{"compound": "In2SbP", "space_group": "I-42d", "method": "r2SCAN+rVV10", "cell volume per atom [Å³ per atom]": 29.7}
{"compound": "V-Ga compound VGa3", "space_group": "I4/mmm", "method": "DFT (r2SCAN)", "αs (opaque sample) [%]": 47, "daylight transmittance of a 10 nm film [%]": 15, "spectral extent of optical hyperbolicity [eV]": 0.00, "mean interband ε″ (800–2500 nm)": 17}
{"compound": "mercury cadmium zinc selenide (Hg2Cd2ZnSe5)", "space_group": "I-4m2", "method": "r2SCAN+rVV10", "elastic stiffness C11 [GPa]": 79.2, "elastic stiffness C12 [GPa]": 32.5, "elastic stiffness C13 [GPa]": 50.1, "elastic stiffness C33 [GPa]": 70.1, "elastic stiffness C44 [GPa]": 21.8, "elastic stiffness C66 [GPa]": 8.8}
{"compound": "barium palladium vanadium oxide (BaPdV2O8)", "space_group": "P-3", "method": "r2SCAN shifted to the HSE06 gap", "index of refraction at 589 nm for light polarized perpendicular to the c-axis": 2.36, "real part of the refractive index for E ∥ c at 589 nm": 2.30}
{"compound": "Cs3CeDy3Se8", "space_group": "R-3m", "method": "r2SCAN+rVV10", "cell volume per atom [Å³ per atom]": 33.8}
{"compound": "Ra2SnO4", "space_group": "I4/mmm", "method": "DFT (r2SCAN)", "cell volume per atom [Å³ per atom]": 17.4}
{"compound": "Mg4Ir2GeSi", "space_group": "P-6m2", "method": "DFT (r2SCAN)", "average volume of magnesium atoms by Bader partitioning [Å³]": 6.2, "average volume of iridium atoms by Bader partitioning [Å³]": 36.2, "average volume of germanium atoms by Bader partitioning [Å³]": 20.1, "average volume of silicon atoms by Bader partitioning [Å³]": 18.2}
{"compound": "TlOsO3", "space_group": "R-3", "method": "r2SCAN+rVV10", "conduction-band effective mass [m_0]": 5.70}